| Compound | Case | Method | Remark | E_a (from the adsorbed state) [eV] | ΔE_TS vs. isolated reactants [eV] | Reverse activation barrier with respect to the adsorbed final state [eV] |
|---|---|---|---|---|---|---|
| (10-10) α-quartz SiO₂ bearing 7.6 vicinal OH groups per nm² | etch step (*O)3SiF + HF(g) + HF(g) → (*O)2SiF2 + *OH + HF(g) (HF breaking the Si-O back bond, with a second HF as the proton's relay), 1.31 nm² cell | HSE06-D3(BJ)//r2SCAN+rVV10 with a ωB97M-V cluster correction | r2SCAN+rVV10 missed its lab check on barriers; a lower path may exist; the reference surface relaxed to a lower form | 2.40 | 1.17 | 1.27 |